Calculations on BaB₂S₄ [P4/nbm] with DFT (r2SCAN) yield a density of 3.16 g/cm³, an energy above competing phases of 30 meV/atom and a cohesive energy of 4.87 eV/atom. With DFT (r2SCAN), we obtain for NaCrSe₂ [R3̄m] a density of 4.67 g/cm³, an energy above competing phases of -95 meV/atom and a cohesive energy of 3.51 eV/atom. Calculations on K₂GeH₆ [Fm3̄m] with r²SCAN+rVV10 yield a density of 2.21 g/cm³ and a cohesive energy of 2.31 eV/atom. Calculations on PbBeF4 [Pnma] with DFT (r2SCAN) yield a density of 6.38 g/cm³, an energy above competing phases of -32 meV/atom and a cohesive energy of 4.73 eV/atom. Calculations on Na₂CdSn [P6₃/mmc] with DFT (r2SCAN) yield a density of 4.23 g/cm³, an energy above competing phases of -58 meV/atom, a cohesive energy of 1.90 eV/atom and a states at Fermi level of 0.06 per eV per atom. Calculations on KCu₄As₂ [R3̄m] with DFT (r2SCAN) yield a density of 5.91 g/cm³, an energy above competing phases of -19 meV/atom, a cohesive energy of 3.39 eV/atom and a states at Fermi level of 0.27 per eV per atom. Calculations on BaGeSiF [P4/nmm] with r²SCAN+rVV10 yield a density of 4.99 g/cm³, an energy above competing phases of 105 meV/atom, a cohesive energy of 4.72 eV/atom and a states at Fermi level of 0.16 per eV per atom. With DFT (r2SCAN), we obtain for CsZnAs [Imma] a density of 4.36 g/cm³, an energy above competing phases of 31 meV/atom and a cohesive energy of 2.21 eV/atom.